DFT results

We ran ωB97M-V//r²SCAN+rVV10 on the etch step (*Ge)2SiF2 + HF(g) → (*Ge)SiF3 + *GeH (HF breaking the Si-Ge back bond; once the site has reacted with 1 HF) on Si$_{0.5}$Ge$_{0.5}$(100)-(2×1), with one H on each dimer atom (initial first coordination shell of one Si: F at 1.60, 1.60 Å and Ge at 2.37, 2.37 Å, in-plane cell area 1.22 nm²) (remark: not checked against measurements; one random arrangement of the alloy) and found that its pre-reaction adsorption energy, negative for a bound state is -0.28 eV and its ΔE from the separated reactants to the product is -1.15 eV. We ran RPBE//r²SCAN+rVV10 on the reaction Si2H6(g) → Si2H5* + H* (dissociative adsorption) at the two atoms of one dimer (bare Si and bare Si) on clean Si(001)-2×1, with one As atom just under the site (2.36 nm² cell) (remark: not checked against measurements) and found that its adsorption energy prior to reaction, negative for binding is 0.19 eV and its ΔE$_{rxn}$ from the separated reactants to the product is -1.44 eV. We ran r²SCAN+rVV10 on the reaction O-Hf(NMe2)3* + H2O → O-Hf(NMe2)2(OH)* + HNMe2 (co-reactant's ligand exchange; following O-H* + Hf(NMe2)4 → O-Hf(NMe2)3* + HNMe2; the grafted Hf is bonded to one O and two OH of the surface) on hydroxylated h-La$_2$O$_3$(0001) with 10.0 OH/nm² (surface supercell of 1.20 nm²) (remark: not checked against measurements) and found that its adsorption energy prior to reaction, negative for binding is -0.93 eV, its energy change on going from the separated reactants to the separated products is -0.68 eV, its E$_{rxn}$ with the gaseous product still adsorbed, relative to the separated reactants is -0.81 eV and its desorption energy of the volatile product is 0.13 eV. When the reaction O-WF5* + SiH4 → O-WHF4* + SiH3F (ligand swap with a co-reactant; following O-H* + WF6 → O-WF5* + HF; the grafted W is bonded to one O of the surface) on hydroxylated α-cristobalite SiO$_2$(101) with 4.9 single silanols per nm² (surface supercell of 1.63 nm²) is calculated with r²SCAN+rVV10 (remark: not checked against measurements), the adsorption energy prior to reaction, negative for binding is -0.28 eV, the energy change on going from the separated reactants to the separated products is 0.46 eV, the overall reaction energy at the best site found, separated reactants to separated products is 0.38 eV, the E$_{rxn}$ with the gaseous product still adsorbed, relative to the separated reactants is 0.18 eV and the desorption energy of the volatile product is 0.29 eV. When the reaction C2H4(g) → C2H4* (addition to dangling bonds; one C atom bonds to each site) at the two atoms of one dimer (bare Si and bare Si) on H-terminated Si(001)-(2×1) except at the reaction site (surface supercell of 2.36 nm²) is calculated with HSE06-D3(BJ)//r²SCAN+rVV10 (remark: not checked against measurements), the adsorption energy prior to reaction, negative for binding is -0.70 eV and the ΔE$_{rxn}$ from the separated reactants to the product is -2.47 eV. When the reaction N-H* + SiMe3(NMe2) → N-SiMe3* + HNMe2 (first ligand exchange) on AlN(10-10), outermost Al atoms each bonded to one NH$_2$, outermost N atoms each bonded to one H (surface supercell of 0.93 nm²) is calculated with HSE06-D3(BJ)//r²SCAN+rVV10 (remark: not checked against measurements), the adsorption energy prior to reaction, negative for binding is -0.64 eV, the energy change on going from the separated reactants to the separated products is -0.35 eV, the E$_{rxn}$ with the gaseous product still adsorbed, relative to the separated reactants is -0.76 eV and the desorption energy of the volatile product is 0.42 eV. When the reaction AsH3(g) → AsH2* + H* (dissociative adsorption) at the two atoms of one dimer (bare Si and bare Si) on clean Si(001)-2×1 having a lone antimony atom in the subsurface position just under the site (surface supercell of 2.36 nm²) is calculated with r²SCAN+rVV10 (remark: not checked against measurements; its electronic state is in doubt), the adsorption energy prior to reaction, negative for binding is -1.01 eV. We ran rev-vdW-DF2//r²SCAN+rVV10 on the ligand transfer O* + Hacac → O-H* + acac*, which hands acac to a top Y atom (originally bonded to 5 O) on clean Y$_2$O$_3$(111), bixbyite (D5_3) structure (cell area 1.94 nm²) (remark: not checked against measurements) and found that its pre-reaction adsorption energy, negative for a bound state is -1.40 eV, its ΔE from the separated reactants to the product is -2.21 eV and its reaction energy (from the separated reactants to the product, in the surface's lowest form found) is -2.82 eV. When the reaction Si2H6(g) → Si2H5* + H* (dissociative adsorption) at the two atoms of one dimer (bare Si and bare Si) on clean Si$_{0.75}$Ge$_{0.25}$(001)-(2×1) strained to Si (−1.0%) (surface supercell of 2.36 nm²) is calculated with HSE06-D3(BJ)//r²SCAN+rVV10 (remark: not checked against measurements; one random arrangement of the alloy), the adsorption energy prior to reaction, negative for binding is -0.81 eV and the ΔE$_{rxn}$ from the separated reactants to the product is -2.63 eV. When the reaction Ge-H* + AlMe3 → Ge-AlMe2* + CH4 (ligand exchange on a hydrogen-ended surface) on Ge(100)-(2×1):H, one H per surface dimer atom (surface supercell of 1.28 nm²) is calculated with HSE06-D3(BJ)//r²SCAN+rVV10 (remark: not checked against measurements), the adsorption energy prior to reaction, negative for binding is -0.71 eV, the energy change on going from the separated reactants to the separated products is -1.09 eV, the E$_{rxn}$ with the gaseous product still adsorbed, relative to the separated reactants is -1.34 eV and the desorption energy of the volatile product is 0.25 eV. When the etch step CHF3(g) → CF2 (near the surface, with no covalent bond to it) + F (on 1 Hf) + H (on 1 O) (CHF3 breaking its C-F bond) on bare amorphous HfO$_2$ surface (cell area 1.19 nm²) is calculated with ωB97M-V//r²SCAN+rVV10 (remark: not checked against measurements; one patch of a glass that a learned potential made), the pre-reaction adsorption energy, negative for a bound state is -0.89 eV and the ΔE from the separated reactants to the product is -0.77 eV. We ran r²SCAN+rVV10 on the ligand transfer F* + AlCl3 → Cl* + AlFCl2, which hands Cl to a top Al atom (originally bonded to 5 F) on 5-fold site of α-AlF$_3$(01-12) (cell area 1.92 nm²) (remark: not checked against measurements) and found that its pre-reaction adsorption energy, negative for a bound state is -2.88 eV. When the reaction SiHCl(g) + H* → SiH2Cl* (insertion in a surface bond) at a surface C atom on 4H-SiC(000-1) covered with H (surface supercell of 0.98 nm²) is calculated with ωB97M-V//r²SCAN+rVV10 with a CCSD(T) cluster correction (remark: not checked against measurements), the adsorption energy prior to reaction, negative for binding is -0.32 eV and the ΔE$_{rxn}$ from the separated reactants to the product is -2.55 eV. When the etch step (*N)SiF3 + COF2(g) → *N(COF) + SiF4(g) (COF2 breaking the last Si-N back bond; once the site has reacted with 2 HF) on amorphous Si3N4 with 4.3 F and 4.3 NH per nm² (at the Si that starts bonded to F at 1.57, F at 1.58, F at 1.58 and N at 1.67 Å, whose 1.67 Å bond breaks, 1.16 nm² cell) is calculated with RPBE//r²SCAN+rVV10 (remark: not checked against measurements; one patch of a glass that a learned potential made; one site of one small amorphous model; the surface is metastable, as it has a lower form), the pre-reaction adsorption energy (negative = favorable) is 0.00 eV and the energy of the separated products relative to the separated reactants for the best site found is -1.08 eV. When the reaction SiH2Cl2(g) → SiHCl2* + H* (dissociative adsorption) at the two atoms of one dimer (bare Si and bare Si) on adsorbate-free Si(001)-2×1 with one Sn atom on the nearest crystallographically similar top site not bonded to the site (surface supercell of 2.36 nm²) is calculated with RPBE//r²SCAN+rVV10 (remark: not checked against measurements), the adsorption energy prior to reaction, negative for binding is 0.17 eV and the ΔE$_{rxn}$ from the separated reactants to the product is -1.59 eV. When the reaction ZrCl4 → ZrCl3* + Cl* (dissociative adsorption) on pristine TiN(100) surface (surface supercell of 1.16 nm²) is calculated with rev-vdW-DF2//r²SCAN+rVV10 (remark: not checked against measurements), the adsorption energy prior to reaction, negative for binding is -3.38 eV and the ΔE$_{rxn}$ from the separated reactants to the product is -2.03 eV. When the reaction SiH3CH3(g) → SiH2CH3* + H* (dissociative adsorption; SiH2CH3 goes to the Sn atom and H to the Ge atom) at neighbouring atoms of two dimers in one row (bare Ge and bare Sn) on bare germanium (001) wafer surface, 2×1 reconstructed (surface supercell of 2.56 nm²) is calculated with RPBE//r²SCAN+rVV10 (remark: not checked against measurements), the adsorption energy prior to reaction, negative for binding is 0.29 eV and the ΔE$_{rxn}$ from the separated reactants to the product is -0.26 eV. When the ligand transfer F* + CCl4 → Cl* + CFCl3, which hands Cl to a top Zn atom (originally bonded to 4 F and 1 O) on fluorinated wurtzite ZnO(10-10), with 11.9 F per nm² (1.34 nm² cell) is calculated with rev-vdW-DF2//r²SCAN+rVV10 (remark: not checked against measurements; the surface is metastable, as it has a lower form), the pre-reaction adsorption energy, negative for a bound state is -0.35 eV, the energy change from the separated reactants to the products as adsorbed, desorption not included is -0.27 eV and the reaction energy with the surface in its lowest-energy configuration found, separated reactants to separated products is -0.72 eV. We ran ωB97M-V//r²SCAN+rVV10 on the reaction O-HfCl3* + H2O → O-HfCl2(OH)* + HCl (co-reactant's ligand exchange; following O-H* + HfCl4 → O-HfCl3* + HCl; the grafted Hf is bonded to two O and one OH of the surface) on amorphous Ta$_2$O$_5$ with 4.7 OH/nm² (surface supercell of 1.27 nm²) (remark: not checked against measurements; one patch of a glass that a learned potential made) and found that its adsorption energy prior to reaction, negative for binding is -0.96 eV and its overall reaction energy at the best site found, separated reactants to separated products is 0.13 eV. We ran HSE06-D3(BJ)//r²SCAN+rVV10 on the reaction O-H* + SiCl4 → O-SiCl3* + HCl (first ligand exchange) on hydroxylated anatase TiO$_2$(001) (4.7 terminal OH nm⁻²) (surface supercell of 1.28 nm²) (remark: not checked against measurements; a more strongly bound state lies off this path) and found that its adsorption energy prior to reaction, negative for binding is -0.65 eV. We ran rev-vdW-DF2//r²SCAN+rVV10 on the reaction Cl(g) + H* → HCl(g) (abstraction by a radical) at a surface C atom at a step's edge on H-covered 4H-SiC(0001) with bilayer steps (2.62 nm² cell) (remark: not checked against measurements; other bonds change too) and found that its adsorption energy prior to reaction, negative for binding is -0.71 eV, its energy change on going from the separated reactants to the separated products is -0.17 eV, its E$_{rxn}$ with the gaseous product still adsorbed, relative to the separated reactants is -0.45 eV and its desorption energy of the volatile product is 0.27 eV. We ran r²SCAN+rVV10 on the etch step HCl(g) → Cl (on 1 Ga) + H (on 1 As) (HCl splitting its H-Cl bond, starting over Ga and As) on clean In$_{0.5}$Ga$_{0.5}$As(110) (in-plane cell area of 1.46 nm²) (remark: not checked against measurements; the alloy is an ordered stand-in) and found that its pre-reaction adsorption energy (negative = favorable) is -0.49 eV, its reaction energy ΔE$_r$ (product relative to isolated reactants) is -1.11 eV and its energy of the same dissociation (from the separated reactants to its lowest product found, which may be bonded otherwise than in the equation) is -1.31 eV. When the reaction O-ZrCl3* + H2O → O-ZrCl2(OH)* + HCl (co-reactant's ligand exchange; following O-H* + ZrCl4 → O-ZrCl3* + HCl; the grafted Zr is bonded to one O and one OH of the surface) on amorphous InGaZnO$_4$ with 6.9 OH/nm² (surface supercell of 1.16 nm²) is calculated with rev-vdW-DF2//r²SCAN+rVV10 (remark: not checked against measurements; one patch of a glass that a learned potential made; the reference surface relaxed to a lower form), the adsorption energy prior to reaction, negative for binding is -0.88 eV and the overall reaction energy at the best site found, separated reactants to separated products is 0.31 eV. We ran HSE06-D3(BJ)//r²SCAN+rVV10 on the reaction NH3(g) + CH3* → NH2* + CH4(g) (exchange with a surface group; the molecule's H atom bonds to the surface group's C atom, and the rest of the molecule stays on the surface) at a surface Ga atom on otherwise H-covered GaN(0001), strained by +1.5% in its plane (H on three top atoms in four, a neighbouring Ga bears H, 1.08 nm² cell) (remark: not checked against measurements) and found that its adsorption energy prior to reaction, negative for binding is -1.93 eV, its energy change on going from the separated reactants to the separated products is -0.59 eV, its E$_{rxn}$ with the gaseous product still adsorbed, relative to the separated reactants is -0.62 eV and its desorption energy of the volatile product is 0.03 eV.